First-principles data

crystal & symmetry & system & experimental value & theory & remark & result \\
\hline
titanium(IV) oxide-II(0 1 0) slab & Pbcn & 11.0 Å thin film & bulk TiO2 (anatase, I41/amd): smallest direct gap = 3.5 eV & HSE06 & - & computed direct band gap 4.121 eV \\
titanium palladium silicide TiPdSi₂ & Pmn2₁ & (0 1 0) face, 17.2 Å thin film & - & PBEsol & - & computed band-gap energy 0.00 eV \\
orthorhombic copper germanium selenide(0 1 0) slab & - & 11.9 Å thin film & - & LDA & doubtful: it includes the strain energy of another functional's geometry & surface energy γ 0.41 J/m² \\
Cu2InAlO4 & R-3m & Ge substituting for Al, 1 in 4 & - & r2SCAN & doubtful & ΔE_sub 5.23 eV \\